Simulation summary

Within r2SCAN+rVV10, one Kr atom in vitreous Al₂SiO₅ (at one cell's bottleneck, in a ring of 5 Al, 1 Si and 6 O atoms, centred 1.09 Å from the nearest atom of the undisturbed glass, closest contact Kr to Al 2.42 Å) (remark: not checked against measurements; a learned potential made the glass; bonds of the glass change; counted from a lower form of the glass) is found to have a barrier to diffusion (highest point of the easiest path through the glass, relative to the lowest site) of 4.12 eV.